Simulation summary

Within r²SCAN, BiIn$_2$FeO$_6$ (space group R3, no. 146) (remark: not the ground state) is found to have an elastic Debye temperature of 388.1 K.
Within PBEsol, CaBePH (space group P3m1, no. 156) is found to have an elastic Debye temperature of 684.4 K.
Co$_3$PtGe$_4$ (space group C2/m, no. 12) was studied in PBEsol, where its elastic Debye temperature equals 380.7 K.
Within r²SCAN, Cd$_3$Zn$_2$STe$_4$ (space group Cm, no. 8) is found to have an elastic Debye temperature of 195.6 K.
Within SevenNet-0 (machine-learned potential), HfSn$_2$SiO$_8$ (space group Pmmn, no. 59) is found to have an elastic Debye temperature of 566.1 K.
Within r²SCAN, Cu$_4$AgAl (space group C2/m, no. 12) is found to have an elastic Debye temperature of 310.1 K.
Within PBEsol, mercury indium sulfide (space group I$\bar{4}$, no. 82) is found to have an elastic Debye temperature of 196.0 K.
ScInGaAlSe$_6$ (space group R3, no. 146) was studied in r²SCAN, where its elastic Debye temperature equals 214.4 K.
Within SevenNet-0 (machine-learned potential), In$_6$AlAs$_2$Sb$_5$ (space group Cm, no. 8) is found to have an elastic Debye temperature of 167.4 K.
Fe$_2$CrMn (space group Fm$\bar{3}$m, no. 225) was studied in SOGGA11, where its elastic Debye temperature equals 461.3 K.
Mg$_3$Al$_2$Se$_6$ (space group R3, no. 146) was studied in PBEsol, where its elastic Debye temperature equals 231.8 K.
Within r²SCAN, Hf$_2$ZrTiN$_4$ (space group Pmmm, no. 47) is found to have an elastic Debye temperature of 603.3 K.